DFT results

* wurtzite AlN (P63mc), Ta on Al's site, neutral, 2 unpaired electrons, averaged over directions: PBEsol (partly with r2SCAN force constants) + T-matrix and Boltzmann transport (remark: the same calculation in r2SCAN missed its lab check; leaves out scattering by the defect's spin or reorientation) defect concentration giving Δκ_L/κ_L,0 = −10% at room temperature 1.3e+18 cm^-3, defect concentration giving Δκ_L/κ_L,0 = −50% at room temperature 3.1e+19 cm^-3
* bare (110) face of molybdenum, Mo(CO)6 adsorbed on a full inhibitor layer of trimethoxy(propyl)silane (bound by Si(nPr)(OMe)3 → SiC5H13O2* + CH2O* + ½ H2; 2.0 per nm²), less one molecule per cell,, 1.54 nm² of surface per supercell: optB88-vdW//r2SCAN+rVV10 (remark: not checked against measurements; the adsorbed molecule has taken so much charge that it has all but reacted; the inhibitors move aside, over an unknown barrier) energy change on adsorption of the intact molecule (negative if bound) -4.80 eV
* reaction Rh(EtCp)(chd)* → Rh(cyclo[C(CHCH3)CHCHCHCH])(chd)* + H* on Rh(111) precovered with 10.2 H per nm², 1.57 nm² cell, chd: 1,3-cyclohexadiene: r2SCAN+rVV10//rev-vdW-DF2 (remark: the same calculation in rev-vdW-DF2 missed its lab check on clean surfaces' barriers; any barrier to entering the layer is left out; the slab's lower magnetic state isn't used) E_TS − E(gas-phase reactant) -1.43 eV
* hydroxylated α-cristobalite SiO2(101) (single silanols, 4.9 OH/nm²), surface O atom (bonded to Si, and to C of the adsorbate; 0.3 Å below the adsorbate-free surface's top heavy atom) beside reacted CH2 (turned into CH3 (with H from the slab, on O)), coverage 0.61 × 10¹⁴ cm⁻²: PBEsol ΔSCF on r2SCAN+rVV10 geometries (remark: its lab check passed, but had no case like this; other products may be lower) O 1s core-level binding energy (CLBE, from the surface's pre-adsorption vacuum level, aligned to one measured peak) 538.29 eV, O 1s relative binding energy (substrate line set to zero) 0.35 eV
* Ge(100)-(2×1):Cl with one Cl on each dimer atom, etch step (*Ge)GeCl3 → *GeCl + GeCl2(g) (GeCl2 leaving; once the site has reacted with 2 Cl2), periodic surface cell, 1.28 nm² in area: r2SCAN+rVV10 (remark: this method missed its lab check on desorption; includes the strain of a crowded layer) E_rxn to the isolated products 0.32 eV, product desorption energy 0.33 eV
* bare Mo(110) versus amorphous Si3N4 with surface densities of 4.3 nm⁻² NH2 and 4.3 nm⁻² NH, initial uptake of MoCl5 after the inhibitor pinacolborane (100 Pa; a layer with a one-molecule gap in each cell wherever it stays), precursor pressure of 10 Pa: transition-state theory on optB88-vdW//r2SCAN+rVV10 (no better than guessing on published processes) (remark: r2SCAN+rVV10 missed its lab check on sticking probabilities; first steps on ideal surfaces, not a film's selectivity; one patch of a glass that a learned potential made; the slab has a lower form; this approach missed its lab check on selectivity; uptake on Mo(110) is rough; uptake on Si3N4 may be too high) log10 of the uptake rate ratio of Mo(110) to Si3N4 at 250 °C 0.0, log10 of the uptake rate ratio of Mo(110) to Si3N4 at 400 °C 0.0, log10 of the uptake rate ratio of Mo(110) to Si3N4 at 550 °C 0.4
* one Mn atom on free-standing pristine monolayer 1H-WS2: rev-vdW-DF2 on r2SCAN+rVV10 geometries (remark: the same calculation in r2SCAN+rVV10 missed its lab check) adsorption energy at the most stable site, relative to the isolated atom (positive = bound) 0.44 eV, penetration transition-state energy vs. free atom 1.49 eV
* amorphous InGaZnO4 (cooled at 270 K/ps), O atom (of a hydroxyl; neighbours In at 2.15 Å (which has 5 O), In at 2.18 Å (6 O), In at 2.43 Å (7 O); H at 0.978 Å; 0.98 Å from the defect) at interstitial H (charge +1; as a hydroxyl; nearest metals In at 2.6 Å, In at 2.7 Å, In at 2.8 Å, Ga at 2.8 Å and Zn at 2.9 Å): r2SCAN ΔSCF (remark: a learned potential made the glass; includes a lasting rearrangement of the glass; without the cell's charged background, about 0.2 eV higher per unit of positive charge) ΔBE(O 1s) relative to the O mean in the defect-free film 1.39 eV
* a-In-Ga-O (cation ratio In:Ga = 3:1), O atom (bonded to 3 In and 1 Ga; to 2 In and 1 Ga without the defect; 3.46 Å from the defect) at interstitial H (charge -1; as H on metal; nearest metals In at 1.8 Å, In at 2.0 Å, Ga at 3.3 Å, Ga at 3.4 Å and Ga at 3.5 Å): LAK on r2SCAN geometries (remark: such values missed their lab check; a learned potential made the glass; usually not the lowest form at this charge; includes a lasting rearrangement of the glass) NQCC C_Q for ¹⁷O 2.17 MHz
* Ru(cyclo[C(CHCH3)CHCHCHCH])(EtCp) adsorbed on Al-terminated RuAl(100): rev-vdW-DF2 (remark: a bond is so stretched that an adsorbate may be little more than its pieces) closest Ru(ads)–Al(surf) contact 2.58 angstrom, shortest Ru-Ru bond length at the adsorbate/surface interface 3.12 angstrom, closest C(ads)–Al(surf) contact 2.17 angstrom, maximum C-C bond length within the adsorbate 1.54 angstrom, maximum Ru-C bond length within the adsorbate 2.30 angstrom
* a-Al2O3 (7.2 OH/nm²), reaction [C6H6N]* + MoOF4 → F* + [C6H6N]MoOF3 at a full inhibitor layer of aniline (bound by aniline + OH* → C6H6N* + H2O; 4.5 per nm²), 1.11 nm² of surface per supercell: HSE06-D3(BJ)//r2SCAN+rVV10 (remark: not checked against measurements; in the adsorbed product the ligand only bridges to the surface; one patch of a glass that a learned potential made; the slab has a lower form) reaction energy to the adsorbed products, relative to the separated reactants -0.90 eV
* the reaction COH* → CO* + H* on Ir(111): optB88-vdW//rev-vdW-DF2 (remark: not checked against measurements) ΔE_rxn (species adsorbed separately) -0.80 eV
* Cl + Ir system (two neutral atoms in free space), lowest-energy state found, with respect to the isolated atoms: scalar-relativistic CCSD(T) (remark: not checked against measurements) two-body interaction energy at 0.4 Å separation 3534.1 eV, two-body interaction energy at 0.45 Å separation 2492.0 eV, two-body interaction energy at 0.5 Å separation 1794.3 eV, two-body interaction energy at 0.6 Å separation 994.1 eV, two-body interaction energy at 0.7 Å separation 587.0 eV, two-body interaction energy at 0.8 Å separation 354.7 eV
* 4H-silicon carbide, molybdenum interstitial (Mo(i)), 4H polytype, neutral charge state, defect concentration 1 × 10²⁰ cm⁻³, directionally averaged: PBEsol (partly with r2SCAN force constants) + T-matrix and Boltzmann transport (remark: the same calculation in r2SCAN missed its lab check; from a small supercell, whose images affect the defect strongly; the force constants are rough) lattice thermal conductivity at room temperature with a boundary scattering length of 20 nm 20.3 W/mK, lattice thermal conductivity at room temperature with a boundary scattering length of 100 nm 38.0 W/mK, lattice thermal conductivity at room temperature with a boundary scattering length of 1000 nm 65.3 W/mK
* bare (0001) face of ruthenium, reaction SiH(NMe2)3 → Si(NMe2)3* + H* (SiH(NMe2)3 = tris(dimethylamino)silane) at a full inhibitor layer of aniline (bound by aniline → C6H6N* + ½ H2; 1.9 per nm²), 1.57 nm² of surface per supercell: optB88-vdW//r2SCAN+rVV10 (remark: not checked against measurements; from a constrained structure, not a true saddle) transition-state energy relative to the separated reactants -0.54 eV, E_a from the adsorbed state 0.52 eV
* Br + I system (two neutral atoms in free space), lowest-energy state found, with respect to the isolated atoms: scalar-relativistic ωB97M-V (remark: not checked against measurements) two-body interaction energy at 0.3 Å separation 10863.0 eV, two-body interaction energy at 0.35 Å separation 7415.1 eV, two-body interaction energy at 0.4 Å separation 5161.6 eV, two-body interaction energy at 0.45 Å separation 3648.4 eV, two-body interaction energy at 0.5 Å separation 2668.1 eV, two-body interaction energy at 0.6 Å separation 1536.5 eV
* isomerization of cyclic CCHCHCHCHCH(ads) to CHCHCHCHCCH(ads) over N/Ti-terminated TiN (100): r2SCAN+rVV10//rev-vdW-DF2 (remark: not checked against measurements) ΔE_rxn (species adsorbed separately) 1.94 eV
* Si2H6* → SiH3SiH2* + H* step on ruthenium/silicon-terminated CsCl-type RuSi(110): harmonic transition-state theory on RPBE//rev-vdW-DF2 (remark: a bond is so stretched that an adsorbate may be little more than its pieces; it probably has a faster way to split) log10 of the reverse rate constant in s⁻¹ at 300 °C, per site at unit coverages 10.2
* monoclinic hafnium oxide (P2_1/c), sulfur–nitrogen defect pair (S(O)–N(O)), charge +1, on the O site with 3 Hf at 2.04 to 2.14 Å, atom: N with 1 S at 1.72 Å and 3 Hf at 2.11 to 2.22 Å, part of the defect: PBEsol ΔSCF on r2SCAN geometries (remark: such values missed their lab check) ΔE_B(N 1s) relative to N_O (q = -1) 1.81 eV
* rhombohedral calcium disilicide (CaSi2) (R-3m), calcium displaced off-center from the silicon lattice site, Si 6c site with nearest-neighbor Si at 2.38 Å: RPBE + dilute-defect thermodynamics (remark: not checked against measurements; a host atom left its site as it relaxed) effective defect formation energy in the stoichiometric compound at low temperature 3.74 eV
* cubic SiGe (F-43m), Si primary knock-on atom (PKA), 22.6 eV PKA bonded to 4 Ge, 144-atom supercell, 0 K, recoil along [1 1 0.17], 28° from the direction to a bonded neighbor, impact parameter 0.5 Å relative to the Si atom 3.9 Å ahead, single trajectory: PBEsol on r2SCAN geometries (remark: not checked against measurements) highest potential energy of any trajectory frame, referenced to the ideal crystal 14.67 eV
* Cl + Cu system (two neutral atoms in free space), lowest-energy state found, with respect to the isolated atoms: scalar-relativistic r2SCAN (remark: not checked against measurements) two-body interaction energy at 1.8 Å separation -3.311 eV
* ferroelectric Pca2_1 Hf0.5Zr0.5O2(001) film sandwiched between W(110) electrodes under short-circuit conditions, 8 cation planes thick, ordered alloy, bcc W strained to fit the film, abrupt single-domain model, polarization counted from cubic fluorite, with Ta in place of all the outermost cations and 1/2 O added for each outermost cation at its top interface, polarized away from the top interface, at the interface that the polarization points away from: r2SCAN+rVV10 (remark: not checked against measurements; the film reconstructed here) interplanar distance from the film's interfacial cation layer to the nearest electrode plane 2.78 angstrom, rumpling of the electrode's first atomic plane 0.32 angstrom, areal charge density σ of the nearer electrode half from Bader analysis 5.00 e/nm², ⟨q_Bader⟩ of the film's outermost O atoms -1.21 e, signed distance from the film's outermost cation plane to its outermost oxygen atom (outward positive) 1.44 angstrom
* orthorhombic CaPtCd (Pnma), after r2SCAN structural relaxation, unit cell with b < a < c: r2SCAN + SOC ρλ along the a axis at constant λ 20.4 ×10⁻¹⁶ Ω m², resistivity–mean free path product for transport along b, constant-λ approximation 18.2 ×10⁻¹⁶ Ω m², (ρ₀λ)_c, constant mean free path 18.8 ×10⁻¹⁶ Ω m², ρλ (constant λ, from direction-averaged σ) 19.1 ×10⁻¹⁶ Ω m²